crystal & symmetry & system & method & remark & result \\
\hline
the aqueous cleavage of the Ge-Se bond of GeH2(OH)-SeGeH3 (a cluster model of GeSe) by HBr & - & 3 further explicit waters, etchant at 1 mol/L, its parts already together, direct path with no adduct & LC-ωPBE-D3(BJ)/SMD//B3LYP-D4 & this method missed its lab check; the change with temperature is unreliable; the vibrations don't confirm a saddle & log10 of the Eyring rate per bond in s⁻¹ (80 °C, 1 mol/L of preassociated etchant) 1.5 \\
In-Ga-Zn oxide (amorphous, 1:1:2 metal atomic ratio) & - & Ga atom (with a share of the trapped electrons; neighbours O at 1.84, 1.90 and 2.03 Å; nearest metal Zn at 2.56 Å; 1.59 Å from the defect) at an O vacancy (charge 0; the missing O was bonded to 2 In, 1 Ga and 1 Zn; nearest metals Ga at 1.6 Å, In at 1.9 Å, Zn at 2.3 Å, In at 2.7 Å and Ga at 3.0 Å) & r2SCAN & not checked against measurements; a learned potential made the glass; includes a lasting rearrangement of the glass; with the core hole its sign may differ & initial-state Ga 1s binding-energy shift (relative to its element's mean in the defect-free film) 0.25 eV; initial-state Ga 1s binding-energy shift (relative to the same atom without the defect) 0.31 eV \\
gas-phase ligand-exchange reaction MoO2I2 + BCl3 → MoO2ClI + BCl2I & - & - & ωB97X-D3(BJ) & - & Mo-I distance (reacting bond in the first reactant) 2.57 Å; Mo-I Mayer bond order (reacting bond in the first reactant) 1.12; Hirshfeld charge on the Mo in the first reactant 0.75 e; B-Cl distance (reacting bond in the second reactant) 1.74 Å; B-Cl Mayer bond order (reacting bond in the second reactant) 1.33; Hirshfeld charge on the B in the second reactant 0.16 e \\
rupture of the Si–O linkage of Si(OH)F2-OH by H3PO4 acting together with H3O⁺ in water & - & 3 further explicit waters, etchant at 1 mol/L, its parts already together, associative path & r²SCAN-D4/SMD//B3LYP-D4 & this method missed its lab check; the change with temperature is unreliable & log10 of the Eyring rate per bond in s⁻¹ (80 °C, 1 mol/L of preassociated etchant) 4.7; log10 of the Eyring rate per bond in s⁻¹ (160 °C, 1 mol/L of preassociated etchant) 4.4 \\
cubic Sc2O3 & - & N-for-O substitution (NO), net spin 0 μB at charge +1 and 1 μB at charge 0 & HISS & a lower electronic state was found; the carrier changes its orbital on the way; one vibration describes it poorly; from an extrapolated curve; such barriers missed their lab check, and real ones can be far lower & classical capture barrier from the configuration-coordinate curves (electron capture at charge +1) 0.01 eV \\
bare (110)-oriented tantalum surface & - & ordered monolayer of the amine C8H19N (R-NH2 → RNH2*, R = octyl), 5.21 molecules per nm², 2 per cell & rev-vdW-DF2 & not checked against measurements & reaction energy per molecule (from the uncoated surface and the gas, negative if favourable) -1.49 eV; reaction energy per area (from the uncoated surface and the gas, negative if favourable) -7.8 eV/nm²; work function of the uncoated surface 5.00 eV \\
CH3CH2I* dissociation to CH3CHI* + H* on Br/Mo(110) with 5.3 Br atoms/nm² & - & 1.12 nm² cell & optB88-vdW//rev-vdW-DF2 & the same calculation in rev-vdW-DF2 missed its lab check on clean surfaces' barriers; an adsorbed state may be short-lived; the layer rearranges into a higher form than its reference, and a lower one may exist; the path may rise further; only an estimate, as no saddle converged; further bonds break past the saddle; the top lies below the separated reactants or products & reverse activation barrier from the separately adsorbed products -1.86 eV \\
amorphous Ga-Zn-O with Ga:Zn = 2:1 & - & O atom (bonded to 2 Ga and 1 Zn; 3.05 Å from the defect) at an O vacancy (charge +2; the missing O was bonded to 2 Ga and 1 Zn; nearest metals Ga at 2.3 Å, Ga at 2.5 Å, Ga at 2.6 Å, Zn at 3.1 Å and Ga at 3.4 Å) & LAK on r²SCAN geometries & such values missed their lab check; a learned potential made the glass & quadrupole coupling C_Q of ¹⁷O 6.03 MHz \\
t-ZrO2:Be (P42/nmc) with 3.12% Be on the cation sublattice and 1.56% charge-compensating V_O on the O sublattice & - & clamped to the polar phase's (111) plane at -2% biaxial strain, in its own lowest orientation, one quasi-random Zr31BeO63 cell & HSE06 on r²SCAN+rVV10 geometries & the same calculation in r2SCAN+rVV10 missed its lab check & energy relative to the polar Pca21 film -24.8 meV per formula unit \\
gas-phase protolysis Ni(CH2CHCH2)Cp + (CH3)3CNH2 → Ni((CH3)3CNH)Cp + CH3CHCH2 & - & - & transition-state theory with Eckart tunneling on PW6B95-D3(BJ)//ωB97X-D3(BJ) & the same calculation in ωB97M-V missed its lab check on rates; needs a change of spin, so may be far slower & log10 of the rate constant in cm³ molecule⁻¹ s⁻¹ (100 °C, triplet path, high-pressure limit) -26.8; log10 of the rate constant in cm³ molecule⁻¹ s⁻¹ (200 °C, triplet path, high-pressure limit) -24.3; log10 of the rate constant in cm³ molecule⁻¹ s⁻¹ (300 °C, triplet path, high-pressure limit) -22.7; log10 of the rate constant in cm³ molecule⁻¹ s⁻¹ (400 °C, triplet path, high-pressure limit) -21.5 \\
monoclinic HfO2 & P21/c & Bi on Hf's site, charge 0, spin 1/2, about C1 symmetry, nucleus: O with 3 Hf at 2.15 to 2.23 Å and 1 Bi at 2.29 Å, 2.29 Å from the atom with the most spin & r²SCAN on HSE06 geometries & this charge is never the stable one; in a test radical the isotropic part was over 25% off the all-electron value & isotropic ¹⁷O hyperfine coupling a -27.6 MHz; axial ¹⁷O hyperfine coupling b (A∥ = a + 2b) -14.3 MHz \\
corundum (Al2O3) & - & Ag-for-Al substitution (AgAl), net spin 0 μB at charge +2 and 1 μB at charge +1 & HSE06 & - & mass-weighted displacement ΔQ between the charge states (+2/+1) 1.23 amu^½ Å; largest displacement of an atom between the charge states (+2/+1) 0.13 Å \\